Computed values

HSE06+BSE run on Ca1 Mg4 O6 Sr1 (space group C2) finished: index of refraction at 589 nm (excitons included) = 1.957
MS-B86bl run on Al1 Ru2 Si1(110) surface (space group P4/mmm), 4.1 Å thick layer finished: vacuum work function = 4.6 eV
LAK run on Cs6 Nb1 Po8 Ta1 (space group P-43m) finished: calculated bandgap energy = 1.3 eV
DFT (PBEsol) run on CoTiRhSe4 (space group Cm) finished: total magnetic moment per atom = 0.1 Bohr magnetons per atom
DFT (PBEsol) run on TiMoFe (space group Imma) finished: volume per atom = 14 Å³/atom
PET-OMAD-S (machine-learned potential) run on TaW4Al6 (space group Amm2) (remark: doubtful: the cell and its end members may not have kept one structure) finished: mixing energy relative to Ta₅Al₆ and W₅Al₆ in the Cmmm structure = 0.577 meV atom⁻¹
hybrid DFT (HSE06) run on Br6 K2 Ru1 (space group C2/m), V_Br× center (2-fold site), calculated in a cell of 36 atoms finished: calculated energy gap between occupied and unoccupied states = 0.420 eV, total magnetization of the cell = 7 Bohr magnetons, highest spin moment of any atom = 1.624 Bohr magnetons
r2SCAN+SOC run on cubic dicalcium stannide(111) surface (space group Fm-3m), 8.6 Å thick layer (remark: doubtful: it includes the strain energy of another functional's geometry) finished: surface energy = 0.5 J m⁻²
N12 run on minium (red lead), Tl_Pb center (3-fold site), substituted fraction x = 1/12 (remark: doubtful: it includes the strain energy of another functional's geometry) finished: substitutional energy = 1.8 eV
HSE06+D3 run on LiCN₄H₂O (space group P-1), freestanding sheet, 2-layer slab finished: cleavage energy = 0.7 J m⁻²
DFT (PBEsol) run on In2 S2 Se1(001) surface (space group C2/c), 8.9 Å thick layer finished: surface energy = 0.0 J m⁻²
r2SCAN+rVV10 run on Nb8 Ni1(100) surface (space group I4/mmm), 9.6 Å thick layer finished: surface energy = 2.9 J m⁻²